DFT results

At the PBE level, AlIn (#74) shows a density of states within about 0.4 eV of the Fermi level of 0.454 states/eV per atom.